| Compound | Space group | Method | Largest spin moment within a sphere [μB] |
|---|---|---|---|
| EuSi2 | P6/mmm | r2SCAN | 6.73 |